Simulation summary

Task: estimate the ωB97M-V//ωB97X-D3(BJ) result for dissociative electron attachment to gas-phase BCl₃ yielding BCl₂⁻ + Cl (remark: not checked against measurements).
Answer: minimum energy thermochemically required for the reaction at 0 K 3.74 eV

Q: What does ωB97M-V//ωB97X-D3(BJ) give for gaseous AlEtCl⁻ (anion of: chloro(ethyl)aluminium)?
A: The ground-state multiplicity is 1.

Task: estimate the r²SCAN on r²SCAN+rVV10 geometries result for a surface Ru atom (bonded to 9 Ru, and to Cl of the adsorbate; level with the adsorbate-free surface's top heavy atom; one of 2 alike) beside intact adsorbed HfCl4 on adsorbate-free Ru(0001) (surface coverage 0.99 nm⁻²).
Answer: initial-state Bader charge of Ru (no core hole) 0.07 e and Ru Bader charge (core-hole state, incl. hole charge) -0.21 e

Q: What does HSE06 hybrid DFT give for a Si atom (bonded to 4 Si at 2.33 to 2.44 Å; 1.3 Å from the defect's centre; 1.5 Å into the Si from the interface) at an O vacancy (charge 0; 0.9 Å into the Si from the interface) in a stack of SiO₂/Si(001) (model 2) (remark: one small model of the interface)?
A: The ground-state IAO charge of Si is -0.15 e.

Task: estimate the r2SCAN meta-GGA result for regular gallium-oxygen bond near the interface of amorphous HfO₂ on amorphous InGa₃Zn₂O₈ (2.2 Å into the amorphous InGa3Zn2O8 from interface 1, total charge 0, reaction: Ga-O + NH3 → Ga-NH2 + H-O) (remark: one path at one site in one model; more than one step, with one saddle converged; the products have a lower arrangement; not checked against measurements).
Answer: reverse activation energy 0.02 eV

Task: estimate the ωB97M-V//ωB97X-D3(BJ) result for the reaction CuBr(g) → Cu(g) + Br(g) (remark: not checked against measurements; includes a large, rough spin-orbit shift).
Answer: ΔE_diss(0 K) 3.26 eV

Q: What does TASK on r²SCAN geometries give for substitutional Ge_(1−x)P_x (Fd-3m, x = 3.12%, [P] = 1.4×10²¹ cm⁻³) (neutral dopants on a regular lattice, r2SCAN cell of the dopant-free crystal, SOC off, L valley used for the CBM) (remark: not checked against measurements)?
A: The free-electron-to-donor ratio n/N_D is 1.

Q: What does HSE06 ΔSCF on r²SCAN+rVV10 geometries give for an O atom (in C2HO3Ru; bonded to H and Ru; accepting an H bond from O) of the adsorbed product of the step O-Ru(C5H5)(CO)2* + H2O → O-Ru(OH)(CO)2* + CpH (earlier: RuCpEt(CO)2 binds at O-H and loses Et as C2H6) on (101) surface of α-cristobalite SiO₂ with a single-silanol density of 4.9 nm⁻² (surface coverage 0.61 nm⁻²) (remark: its lab check passed, but had no case like this; the product may have lower forms)?
A: The O 1s BE (vs. E_vac of the adsorbate-free surface, one-point calibration to experiment) is 537.68 eV and the XPS chemical shift of O 1s from the substrate component is -0.27 eV.